Calculated properties

r²SCAN run on VLiF₆ (space group C2/m, No. 12) finished: electron density-of-states effective mass = 21 m0, N_c at 300 K = 2.5e+21 cm^-3, energy of the next conduction band above the lowest one = 0.00 eV, hole effective mass m_p* = 4.5 m0, m_h* (DOS) = 9.4 m0, valence-band effective DOS at 300 K = 7.2e+20 cm^-3
r²SCAN run on AlZn₂AsO₆ (space group C2/c, No. 15) finished: ΔE_f = -1.97 eV/atom
HSE06 run on NaCdAuTe2 (space group Pccm) finished: calculated energy gap = 1.83 eV
r2SCAN+U run on LiFeCO₇S (space group P2₁, No. 4) finished: magnetization M = 0.00 μ_B/atom